First-principles data

tetragonal gadolinium oxyfluoride (GdOF) (space group P4/nmm) by SevenNet-0 (machine-learned potential) (remark: without LO-TO splitting) → highest phonon wavenumber at q = 0 (without LO–TO splitting) 514 cm-1
tetragonal AgAs₂In₃S₂ (space group P4̄m2) by MN15 → theoretical electronic band gap 1.96 eV
Mn2P (space group I4/mcm) by PET-OMat-S (machine-learned potential) → lowest Γ-point phonon frequency excluding acoustic modes (imaginary reported as negative) 167.3 cm-1
monoclinic AsMgPSi (space group Cc) by r2SCAN+D4 → volume per atom 21.8 A^3/atom